monoclinic K2CaHfSe4 (P2/m), Sr atom occupying a K lattice site (site 2 of 2), substituted fraction x = 1/8 by HSE06 → theoretical max. energy gap near EF 1.822 eV, theoretical energy gap between occupied and unoccupied states 0.000 eV
monoclinic Sc4N2Se3 (C2/m), neutral Sc vacancy (11-fold site), 27-atom simulation cell by PBE0-1/3 (remark: doubtful: the moment doesn't fit the electron count, so bands are partly filled on this k-mesh) → theoretical max. energy gap near EF 1.343 eV, theoretical energy gap between occupied and unoccupied states 0.000 eV, total magnetic moment per cell 1.75 μB, largest on-site spin moment 0.709 μB